{"formula": "GaN (P63mc) with As on 2.78% of the N sites (1.2×10²¹ cm⁻³)", "case": "periodic array of neutral dopants, at the undoped r2SCAN lattice, no spin-orbit coupling", "xc": "HSE06 on r2SCAN geometries", "remark": "not checked against measurements", "dopant scattering potential for electrons (rms matrix element times cell volume, between states 0.61 Å⁻¹ apart and 1.21 eV from the band edge) [eV Å³]": 35}